inverse Heusler SnRuMn$_2$ (F$\bar{4}$3m), -1% equibiaxial strain in (111) by HISS -> cell volume per atom 15.8 Å³/atom
Ca$_2$As$_3$PN$_8$ (P1) by r2SCAN -> cell volume per atom 13.3 Å³/atom
ordered Ba$_{0.5}$Sr$_{0.5}$AgP (P$\bar{3}$m1) by r2SCAN -> cell volume per atom 24.7 Å³/atom
Cu2InGaSe4 (I-4), -1% uniaxial strain along [110] by SevenNet-0 (machine-learned potential) -> cell volume per atom 23.9 Å³/atom
RhRb$_3$H$_6$ (Fm$\bar{3}$m), -2.4% strain applied along the [110] axis by PBEsol -> cell volume per atom 15.8 Å³/atom
Cd$_2$ZnPd$_3$Mg$_3$Ba$_3$ (Cm) by HSE12s -> cell volume per atom 28.4 Å³/atom
ZnCu$_2$Au (I$\bar{4}$m2) by r2SCAN -> cell volume per atom 13.5 Å³/atom
SnLiCsBr$_5$Cl (P1) by r2SCAN+D3(BJ) -> cell volume per atom 35.9 Å³/atom